Calculated properties

rev-vdW-DF2//r²SCAN+rVV10 run on α-AlF3(01-12) (CN = 5 site), reaction Al(dmae)2* + F* + Hdmae(g) → Al(dmae)3* + HF(g) (dmae = 2-dimethylaminoethoxide) at a top Al atom (originally bonded to 5 F), 1.92 nm² cell (remark: not checked against measurements; a state may be metastable; crowded by its periodic images) finished: ΔE of ligand uptake = 0.32 eV
RPBE//r²SCAN+rVV10 run on SnF4(001), reaction Sn* + en(g) → Sn(en)* (en = ethylenediamine) at a top Sn atom (originally bonded to 6 F), 1.65 nm² cell (remark: not checked against measurements) finished: ΔE of ligand uptake = -1.71 eV